At the LAK on r2SCAN geometries level, an In atom (bonded to 5 O; to 6 O without the defect; 2.58 Å from the defect) at an O vacancy holding two H (charge +2; as one H on metal and a hydroxyl; the missing O was bonded to 2 In, 1 Ga and 1 Zn; nearest metals Ga at 1.7 Å, Zn at 2.0 Å, In at 2.6 Å, In at 2.9 Å and Ga at 3.1 Å) in amorphous InGaZnO4 of low density (5.53 g/cm³) (remark: such values missed their lab check, which had only other elements; a learned potential made the glass) shows a C_Q(¹¹⁵In) of 168 MHz.
At the LAK on r2SCAN geometries level, an In atom (bonded to 6 O; to 5 O without the defect; 2.64 Å from the defect) at interstitial H (charge -1; as a hydroxyl; nearest metals Ga at 2.4 Å, In at 2.6 Å, In at 2.6 Å, In at 2.6 Å and In at 2.9 Å) in amorphous indium gallium zinc oxide with an atomic ratio of In:Ga:Zn = 2:2:1 (remark: such values missed their lab check, which had only other elements; a learned potential made the glass; it may ionize in a larger cell; metals trap two of the electrons, and in HSE06 such forms are almost never as stable as charge +1) shows a C_Q(¹¹⁵In) of 193 MHz.
At the r2SCAN with semicore states level, an In atom (bonded to 6 O at 2.11 to 2.37 Å) in amorphous indium gallium zinc oxide with an atomic ratio of In:Ga:Zn = 1:2:1 (pristine, quenched model 4) (remark: such values missed their lab check, which had only other elements; a learned potential made the glass) shows a C_Q(¹¹⁵In) of 129 MHz.
According to r2SCAN, an In atom (bonded to 5 O; to 4 O without the defect; 3.89 Å from the defect) at an O vacancy (charge 0; the missing O was bonded to 4 In; nearest metals In at 1.8 Å, In at 2.0 Å, In at 2.8 Å, In at 2.8 Å and In at 3.7 Å) in a-In-Zn-O (cation ratio In:Zn = 5:1) (remark: such values missed their lab check, which had only other elements; a learned potential made the glass; the structure isn't a minimum in HSE06; it may ionize in a larger cell; includes a lasting rearrangement of the glass) has a C_Q(¹¹⁵In) of 121 MHz and an EFG tensor asymmetry of 0.76.
According to r2SCAN, an In atom (bonded to 5 O and 1 H; to 6 O without the defect; 1.84 Å from the defect) at an O vacancy holding one H (charge -1; as H on metal; the missing O was bonded to 1 In and 2 Ga; nearest metals Zn at 1.7 Å, In at 1.8 Å, In at 2.3 Å, In at 2.4 Å and Ga at 3.5 Å) in amorphous In-Ga-Zn oxide (In:Ga:Zn = 4:1:1) (remark: such values missed their lab check, which had only other elements; a learned potential made the glass; metals trap two of the electrons, and in HSE06 such forms are almost never as stable as charge +1) has a C_Q(¹¹⁵In) of -57 MHz and an EFG tensor asymmetry of 0.74.
At the HSE06 on r2SCAN geometries level, an In atom (bonded to 6 O at 2.13 to 2.33 Å) in amorphous indium gallium zinc oxide with an atomic ratio of In:Ga:Zn = 3:1:2 (pristine, quenched model 1) (remark: such values missed their lab check, which had only other elements; a learned potential made the glass) shows a C_Q(¹¹⁵In) of -203 MHz.
According to LAK on r2SCAN geometries, an In atom (bonded to 4 O; to 5 O without the defect; 3.08 Å from the defect) at an O vacancy (charge +2; the missing O was bonded to 2 In and 2 Zn; nearest metals Zn at 2.3 Å, In at 2.5 Å, Zn at 2.6 Å, In at 3.1 Å and In at 3.3 Å) in amorphous indium gallium zinc oxide with an atomic ratio of In:Ga:Zn = 4:2:3 (remark: such values missed their lab check, which had only other elements; a learned potential made the glass) has a C_Q(¹¹⁵In) of 356 MHz.
According to LAK on r2SCAN geometries, an In atom (bonded to 6 O; 3.20 Å from the defect) at interstitial H (charge +1; as a hydroxyl; nearest metals In at 2.5 Å, In at 2.6 Å, In at 2.6 Å, In at 2.9 Å and In at 3.1 Å) in amorphous In-Ga-Zn oxide (In:Ga:Zn = 10:1:1) (remark: such values missed their lab check, which had only other elements; a learned potential made the glass) has a C_Q(¹¹⁵In) of -135 MHz.
At the r2SCAN level, an In atom (bonded to 5 O; to 4 O without the defect; 3.46 Å from the defect) at interstitial H (charge -1; as H on metal; nearest metals In at 1.9 Å, In at 2.0 Å, In at 2.4 Å, Ga at 2.7 Å and Ga at 3.2 Å) in a-In-Ga-O (cation ratio In:Ga = 2:1) (remark: such values missed their lab check, which had only other elements; a learned potential made the glass; usually not the lowest form at this charge) shows a C_Q(¹¹⁵In) of -257 MHz and an EFG tensor asymmetry of 0.31.
At the LAK on r2SCAN geometries level, an In atom (with a share of the trapped electrons; neighbours O at 2.17, 2.19 and 2.27 Å; nearest metal Zn at 2.76 Å; 1.35 Å from the defect) at an O vacancy (charge 0; the missing O was bonded to 2 In and 2 Zn; nearest metals In at 1.4 Å, Zn at 1.8 Å, Zn at 2.6 Å, In at 2.6 Å and Zn at 3.1 Å) in amorphous indium gallium zinc oxide with an atomic ratio of In:Ga:Zn = 5:1:3 (remark: such values missed their lab check, which had only other elements; a learned potential made the glass) shows a C_Q(¹¹⁵In) of 254 MHz and an EFG tensor asymmetry of 0.37.
According to LAK on r2SCAN geometries, an In atom (bonded to 5 O; to 6 O without the defect; 2.33 Å from the defect) at an O vacancy holding one H (charge +1; as H on metal; the missing O was bonded to 1 In and 2 Ga; nearest metals Ga at 1.9 Å, Ga at 2.0 Å, In at 2.3 Å, In at 3.3 Å and Ga at 3.5 Å) in a-In-Ga-O (cation ratio In:Ga = 1:2) (remark: such values missed their lab check, which had only other elements; a learned potential made the glass) has a C_Q(¹¹⁵In) of 345 MHz.
At the r2SCAN level, an In atom (bonded to 5 O; 3.67 Å from the defect) at an O vacancy (charge +2; the missing O was bonded to 1 In, 1 Ga and 1 Zn; nearest metals Zn at 2.3 Å, Ga at 2.7 Å, In at 3.0 Å, In at 3.1 Å and Ga at 3.4 Å) in amorphous indium gallium zinc oxide with an atomic ratio of In:Ga:Zn = 2:1:2 (remark: such values missed their lab check, which had only other elements; a learned potential made the glass) shows a C_Q(¹¹⁵In) of 277 MHz and an EFG tensor asymmetry of 0.38.
According to HSE06 on r2SCAN geometries, an In atom (bonded to 5 O; 3.92 Å from the defect) at an O vacancy (charge 0; the missing O was bonded to 1 In, 1 Ga and 1 Zn; nearest metals Ga at 1.5 Å, In at 1.9 Å, Zn at 2.5 Å, Ga at 3.4 Å and Zn at 3.5 Å) in amorphous indium gallium zinc oxide with an atomic ratio of In:Ga:Zn = 2:1:1 (remark: such values missed their lab check, which had only other elements; a learned potential made the glass; the sign means little, as η is near 1) has a C_Q(¹¹⁵In) of 208 MHz.
At the LAK on r2SCAN geometries level, an In atom (bonded to 5 O at 2.06 to 2.38 Å) in amorphous indium gallium zinc oxide with an atomic ratio of In:Ga:Zn = 5:1:6 (pristine, quenched model 2) (remark: such values missed their lab check, which had only other elements; a learned potential made the glass) shows a C_Q(¹¹⁵In) of -307 MHz.
According to HSE06 on r2SCAN geometries, an In atom (bonded to 6 O; 2.68 Å from the defect) at an O vacancy holding two H (charge +2; as one H on metal and a hydroxyl; the missing O was bonded to 2 In and 2 Zn; nearest metals In at 2.0 Å, Zn at 2.1 Å, In at 2.7 Å, Zn at 3.3 Å and Zn at 3.4 Å) in a-In-Zn-O (cation ratio In:Zn = 2:1) (remark: such values missed their lab check, which had only other elements; a learned potential made the glass) has a C_Q(¹¹⁵In) of -140 MHz.
At the HSE06 on r2SCAN geometries level, an In atom (bonded to 6 O; to 5 O without the defect; 2.79 Å from the defect) at interstitial H (charge +1; as a hydroxyl; nearest metals In at 2.5 Å, Zn at 2.6 Å, In at 2.8 Å, In at 2.8 Å and Zn at 2.8 Å) in amorphous In-Ga-Zn oxide (In:Ga:Zn = 3:1:1) (remark: such values missed their lab check, which had only other elements; a learned potential made the glass; includes a lasting rearrangement of the glass; the sign means little, as η is near 1) shows a C_Q(¹¹⁵In) of -113 MHz.
At the LAK on r2SCAN geometries level, an In atom (bonded to 5 O; to 6 O without the defect; 2.28 Å from the defect) at an O vacancy (charge 0; the missing O was bonded to 3 In and 1 Ga; nearest metals Ga at 1.4 Å, In at 1.8 Å, In at 2.3 Å, In at 2.9 Å and Ga at 3.7 Å) in amorphous In-Ga-Zn oxide (In:Ga:Zn = 3:2:1) (remark: such values missed their lab check, which had only other elements; a learned potential made the glass; the structure isn't a minimum in HSE06) shows a C_Q(¹¹⁵In) of -211 MHz.
According to LAK on r2SCAN geometries, an In atom (bonded to 5 O; 2.87 Å from the defect) at an O vacancy (charge +2; the missing O was bonded to 3 In; nearest metals In at 2.5 Å, In at 2.9 Å, In at 3.2 Å, In at 3.6 Å and In at 3.8 Å) in non-crystalline In2O3 (remark: such values missed their lab check, which had only other elements; a learned potential made the glass; includes a lasting rearrangement of the glass) has a C_Q(¹¹⁵In) of 287 MHz.
According to LAK on r2SCAN geometries, an In atom (neighbours O at 2.09, 2.17, 2.21, 2.31 and 2.32 Å; H at 1.86 Å; nearest metal Ga at 2.91 Å; 1.86 Å from the defect) at interstitial H (charge -1; as H on metal; nearest metals In at 1.9 Å, In at 2.0 Å, Zn at 2.8 Å, In at 2.9 Å and Ga at 3.2 Å) in amorphous In-Ga-Zn oxide (In:Ga:Zn = 1:4:1) (remark: such values missed their lab check, which had only other elements; a learned potential made the glass; usually not the lowest form at this charge; the sign means little, as η is near 1) has a C_Q(¹¹⁵In) of -207 MHz and an EFG tensor asymmetry of 0.91.
At the HSE06 on r2SCAN geometries level, an In atom (bonded to 5 O; to 6 O without the defect; 2.40 Å from the defect) at an O vacancy (charge 0; the missing O was bonded to 2 In and 2 Zn; nearest metals Zn at 1.5 Å, In at 1.9 Å, In at 2.4 Å, Zn at 2.6 Å and Zn at 3.0 Å) in amorphous In-Zn oxide (In:Zn = 1:3) (remark: such values missed their lab check, which had only other elements; a learned potential made the glass; it may ionize in a larger cell; includes a lasting rearrangement of the glass) shows a C_Q(¹¹⁵In) of -151 MHz.
According to r2SCAN, an In atom (bonded to 6 O; to 5 O without the defect; 3.83 Å from the defect) at an O vacancy holding one H (charge -1; as H on metal; the missing O was bonded to 2 In and 1 Ga; nearest metals In at 1.8 Å, In at 2.1 Å, Ga at 2.1 Å, In at 3.7 Å and Ga at 3.7 Å) in a-In-Ga-O (cation ratio In:Ga = 1:1) (remark: such values missed their lab check, which had only other elements; a learned potential made the glass; metals trap two of the electrons, and in HSE06 such forms are almost never as stable as charge +1) has a C_Q(¹¹⁵In) of -111 MHz and an EFG tensor asymmetry of 0.65.
At the r2SCAN level, an In atom (bonded to 5 O at 2.00 to 2.24 Å) in amorphous indium gallium zinc oxide with an atomic ratio of In:Ga:Zn = 1:3:2 (pristine, quenched model 2) (remark: such values missed their lab check, which had only other elements; a learned potential made the glass) shows a C_Q(¹¹⁵In) of -257 MHz and an EFG tensor asymmetry of 0.15.
At the HSE06 on r2SCAN geometries level, an In atom (bonded to 5 O; to 6 O without the defect; 2.52 Å from the defect) at an O vacancy (charge +2; the missing O was bonded to 2 In and 2 Zn; nearest metals Zn at 2.1 Å, In at 2.3 Å, In at 2.5 Å, Zn at 3.0 Å and Zn at 3.1 Å) in a-In-Zn-O (cation ratio In:Zn = 1:1) (remark: such values missed their lab check, which had only other elements; a learned potential made the glass) shows a C_Q(¹¹⁵In) of 264 MHz.
According to LAK on r2SCAN geometries, an In atom (bonded to 6 O; 2.99 Å from the defect) at interstitial H (charge -1; as a hydroxyl; nearest metals Zn at 2.3 Å, Zn at 2.3 Å, Ga at 2.5 Å, Ga at 2.8 Å and In at 3.0 Å) in amorphous indium gallium zinc oxide with an atomic ratio of In:Ga:Zn = 1:1:2 (remark: such values missed their lab check, which had only other elements; a learned potential made the glass; metals trap two of the electrons, and in HSE06 such forms are almost never as stable as charge +1) has a C_Q(¹¹⁵In) of -194 MHz.